First-principles data

## ZrFeGe2 (Pbam, orthorhombic)
DFT-r2SCAN results
maximum local magnetic moment: 2.56 μB
μ$_{0M}$: 0.00 T
magnitude of the spin polarisation P at the Fermi energy: 0.00 %
magnetic energy difference ΔE = E$_{other}$ − E$_{FM}$ (lowest-energy other order): -30 meV per magnetic atom

## orthorhombic Hf$_2$GaB$_2$Bi (Imm2)
DFT-PBEsol results
crystallographic density D$_x$: 11.47 g/cm^3
signed distance to the hull of all other phases (positive above): 108 meV per atom
D(E$_F$): 0.26 per eV per atom

## cubic BaFe$_4$Sb$_{12}$ (Im-3)
DFT-r2SCAN results
formation energy from the elements: -0.12 eV per atom

## triclinic Zr$_6$ZnN (P-1)
DFT-r2SCAN results
calculated electronic band gap: 0.00 eV